Calculated properties

* transition state of the gas-phase oxidative addition Rh(hfac)(CO)2 + CH3CH2I → Rh(C2H5)(hfac)I(CO)2, singlet path; hfac: hexafluoroacetylacetonate: ωB97X-D3(BJ) C-I distance (breaking bond) 2.55 Å, C-I Mayer bond order (breaking bond) 0.58, Rh-C distance (forming bond) 2.56 Å, Rh-C Mayer bond order (forming bond) 0.37, Rh-I distance (forming bond) 2.58 Å, Rh-I Mayer bond order (forming bond) 0.73